Simulation summary

[an independent-particle absorption spectrum (r²SCAN+rVV10, shifted to HSE06's gap)] LuWSe2Br3 (P3): birefringence Δn at 589 nm = 0.566, refractive index n (λ = 589 nm) = 2.74, calculated optical absorption edge minus bandgap = 0.00 eV